Simulation summary

Ta2Nb4As3P3 in Cm, Ge substituting for P (next to 5 Nb and 1 Ta), 1 in 9 | r2SCAN+rVV10+SOC | average DOS within approximately ±0.4 eV of the Fermi level 0.267 states/eV per atom
B20 NiSi in P213, Hf substituting for Ni, 1 in 16 | PBEsol | average DOS within approximately ±0.4 eV of the Fermi level 0.343 states/eV per atom
Nb10Ge7 in P-31m, neutral interstitial H atom, 34-atom supercell | HSE06 | average DOS within approximately ±0.4 eV of the Fermi level 0.401 states/eV per atom
ZrV3C4 in R-3m | PBEsol | average DOS within approximately ±0.4 eV of the Fermi level 0.472 states/eV per atom